Computed values

Cu1 Ga2 N4 P1 (I-42m, no. 121) by DFT-r2SCAN => magnetic moment 0.00 μ_B/atom
Cr1 Cu1 Fe1 Pt1 (P-1, no. 2) by DFT-r2SCAN => magnetic moment 0.00 μ_B/atom
C1 In1 Mn2 (P63/mmc, no. 194), double counting: fixed, bands: r2scan, kelvin: 600 by r2SCAN+DMFT at 600 K with a fixed double counting => DMFT magnetic-ion character of the band-edge states (lesser of the two edge values, 0 if there is no gap or a broad band defines it) 0.00 %
F2 Mo1 O4 Ti1 (P1, no. 1) by r2SCAN+rVV10 => cell volume per atom 12.7 Å^3/atom
La3 Mo1 S6 (Pmc21, no. 26) by r2SCAN+rVV10 => formation energy per atom -2.08 eV atom⁻¹
zinc thioaluminate (ZnAl2S4) (I-4, no. 82) by DFT-r2SCAN => formation energy per atom -1.20 eV atom⁻¹
As1 Cr1 Ti1 (Pnma, no. 62) by DFT-r2SCAN => shear modulus of elasticity 84 GPa, E-modulus 207 GPa
Co1 Ga1 Nb1 O6 (Pnc2, no. 30) by r2SCAN+U => cell volume per atom 10.1 Å^3/atom
Bi1 Nb1 Sb1 Se6 (P-1, no. 2) by r2SCAN+rVV10 => formation energy per atom -0.49 eV atom⁻¹
Al1 Ge1 N3 Zn1 (Pna21, no. 33) by DFT-r2SCAN => cell volume per atom 11.0 Å^3/atom
Co1 Ga3(212) surface (P42/mnm, no. 136), no spin by DFT-r2SCAN => surface energy σ 1.19 J m⁻²
Fe4 P2 Si2 Sr1 (P4/nmm, no. 129) by DFT-r2SCAN => cell volume per atom 14.8 Å^3/atom
Au1 Ga1 In2 O5 (P-3m1, no. 164) by DFT-r2SCAN => theoretical density 8.21 g cm⁻³, energy above the lowest-energy combination of other phases 11 meV/atom, cohesive energy 4.42 eV atom⁻¹
Mo2B2O9 (C2) by DFT-r2SCAN => compression modulus 27 GPa
La2 Sb3 V5 (P4mm, no. 99) by r2SCAN+rVV10 => cell volume per atom 22.4 Å^3/atom
Co4 Fe1 V3(100) surface (Im-3m, no. 229) by r2SCAN+rVV10 => surface energy σ 3.09 J m⁻²